| crystal | symmetry | case | method | remark | substitution energy [eV] |
|---|---|---|---|---|---|
| Cd5Se2Te3 | Cm | phosphorus substituting for selenium, 1 out of 6 | PBEsol | - | 1.78 |
| SnPbMgS3 | P3m1 | germanium substituting for tin, 1 out of 4 | AM05 | doubtful: it includes the strain energy of another functional's geometry | 0.48 |
| chalcopyrite AlAgS2 | - | vanadium substituting for aluminum, 1 out of 8 | PBEsol | - | 1.40 |
| Zn2SiO4-V | Imma | Mg substituting for Zn (site 3 of 3), 1 in 8 | r²SCAN | - | -3.02 |
| Ta3TiO6 | R-3 | phosphorus substituting for oxygen (4-fold site), 1 out of 24 | SevenNet-0 (machine-learned potential) | - | 4.83 |
| Ti2WC2 | R3m | Hf substituting for Ti (3-fold site), 1 in 14 | r²SCAN | - | 0.24 |
| Mn5Si3-type Y5Si3 | - | zirconium substituting for yttrium (8-fold site), 1 out of 20 | r2SCAN-L | doubtful: it includes the strain energy of another functional's geometry | 0.29 |
| Ca3La3Pd4 | C2 | Li substituting for Pd (site 1 of 3), 1 in 12 | HSE06 | doubtful: it includes the strain energy of another functional's geometry | 2.08 |
| Ag3SbS2Se2 | C2 | bromine substituting for sulfur, 1 out of 8 | r²SCAN | - | -0.28 |
| TlAuS2 | P4/mbm | tin substituting for thallium, 1 out of 8 | HSE06 | doubtful: it includes the strain energy of another functional's geometry | 1.33 |
| In5IrCe | P4/mmm | gallium substituting for indium (12-fold site), 1 out of 20 | PET-OMat-S (machine-learned potential) | - | 0.01 |
| Cu2MgSiSe4 | Pmn21 | gold substituting for silicon, 1 out of 4 | HSE06 | doubtful: it includes the strain energy of another functional's geometry | 3.63 |
| InSb-IV | Cmcm | iron substituting for indium (site 2 of 2), 1 out of 12 | MACE-MPA-0 (machine-learned potential) | - | 1.47 |
| Mn3N2 | I4/mmm | beryllium substituting for manganese (5-fold site), 1 out of 24 | PBEsol | - | -0.10 |
| Al5Ag | P4/mmm | gallium substituting for aluminum (site 1 of 3), 1 out of 20 | PBEsol | - | 0.06 |
| Sn2PdAu3In3 | P3m1 | antimony substituting for tin (10-fold site), 1 out of 8 | HSE06 | - | 0.31 |
| AgPt5Si | P4/mmm | aluminum substituting for silicon, 1 out of 4 | optB88-vdW | doubtful: it includes the strain energy of another functional's geometry | -0.20 |
| In2NiIrMg4 | P-6m2 | silver substituting for magnesium (next to 3 In, 3 Ir, 4 Mg and 1 Ni), 1 out of 16 | HSE06 | doubtful: it includes the strain energy of another functional's geometry | 0.30 |
| 2H-WTe2 | - | sodium substituting for tungsten, 1 out of 8 | vdW-DF | doubtful: it includes the strain energy of another functional's geometry | 0.56 |
| Cu2CoSnS4 | I-42m | Mn substituting for Cu, 1 in 8 | r²SCAN | - | -0.51 |
| Rb2LiInF6 | Fm-3m | Ba substituting for Rb, 1 in 8 | MACE-MPA-0 (machine-learned potential) | - | -2.73 |
| scheelite-type ZrGeO4 | - | palladium substituting for germanium, 1 out of 4 | LDA | doubtful: it includes the strain energy of another functional's geometry | 5.24 |
| Ti3Al4C6 | R-3m | hafnium substituting for titanium (site 2 of 2), 1 out of 12 | MACE-MPA-0 (machine-learned potential) | - | -0.53 |
| Mo9Ta2 | P-1 | hafnium substituting for tantalum, 1 out of 6 | PET-OMat-S (machine-learned potential) | - | 0.17 |
| Bi2AcLi2K | P-3m1 | zinc substituting for lithium, 1 out of 8 | PBEsol | - | 0.96 |
| Hf2ZnCaN4 | Cmcm | lutetium substituting for calcium, 1 out of 4 | SG4 | doubtful: it includes the strain energy of another functional's geometry | -0.65 |
| K2H2MnOF5 | P21/m | S substituting for O, 1 in 4 | r2SCAN+rVV10 | not the ground state; doubtful: it includes the strain energy of another functional's geometry | 2.92 |
| Hg6CdTe7 | Cm | iodine substituting for tellurium (site 2 of 7), 1 out of 21 | HSE06 | doubtful | 0.32 |
| MoW2TaS8 | Cm | arsenic substituting for sulfur (site 1 of 8), 1 out of 32 | r2SCAN+D3(BJ) | - | 2.12 |
| BaCo2S3 | Cmcm | As substituting for S (4-fold site), 1 in 12 | HSE06 | doubtful: it includes the strain energy of another functional's geometry | 2.14 |
| Ag4CdGe2S7 | Cc | Sn substituting for Ge (site 2 of 2), 1 in 4 | PET-OMAD-S (machine-learned potential) | - | -0.02 |
| InSrB2O6 | R-3 | aluminum substituting for boron, 1 out of 8 | PET-OMat-S (machine-learned potential) | - | -0.06 |